When an ordered monolayer of the thiol C11H22S (R-SH → RS* + H*, R = undec-10-enyl, H* on a surface anion) on TiO<sub>2</sub> (anatase, (101) surface, no adsorbates) (1-molecule cell, 2.58 molecules/nm²) is calculated with rev-vdW-DF2 (remark: protons moved, so the layer isn't quite the equation's product), the number of gauche dihedrals in the tail chains is 0 per cell, the average number of bonds to the surface is 1 per molecule and the S–Ti adsorption bond length (S of the molecule, Ti of the surface) is 2.73 Å.
We ran rev-vdW-DF2 on an ordered monolayer of the thiol C11H24S (R-SH → RS* + ½ H2, R = undecyl) on bare (0001)-oriented cobalt surface (1-molecule cell, 3.81 molecules/nm²) and found that its number of gauche dihedrals in the tail chains is 0 per cell, its average number of bonds to the surface is 3 per molecule and its average S–Co bond length (molecule–surface) is 2.23 Å.